formula & symmetry & functional & mean distance from the Ti site to its 4 nearest neighbours [Å] \\
\hline
SnTiO4 & Cc & r²SCAN & 1.808 \\
TaTiW₂Si₄C₈ & Cm & r²SCAN & 2.024 \\
InZr₄TiN₄ & Cm & r²SCAN & 2.149 \\
TiWO₅ & C2/c & PBEsol & 1.808 \\